## α-aluminum oxide, Ru incorporated on the Al sublattice, charge +2, spin 3/2, about C3 symmetry, nucleus: Al with 6 O at 1.84 to 1.96 Å, 3.33 Å from the atom with the most spin, mean of 3 alike
r2SCAN on HSE06 geometries results
remark: the isotropic part lacks core polarization
²⁷Al isotropic hyperfine coupling constant: 1.84 MHz
axial part b of the aluminum-27 hyperfine interaction (A∥ = A_iso + 2b): 0.83 MHz

## 2H-aluminum nitride, complex formed by a N vacancy and B incorporated on the Al sublattice, charge +2, spin 1/2, about Cs symmetry, nucleus: Al with 3 N at 1.82 to 1.83 Å, 3.45 Å from the atom with the most spin
DFT-HSE06 results
remark: the isotropic part lacks core polarization
²⁷Al isotropic hyperfine coupling constant: 4.90 MHz
axial part b of the aluminum-27 hyperfine interaction (A∥ = A_iso + 2b): 6.89 MHz